Simulation summary

| compound | symmetry | method | density of states within about 0.2 eV of the Fermi level [states/eV per atom] |
|---|---|---|---|
| Mo2As3 | P21/m | DFT-PBEsol | 0.468 |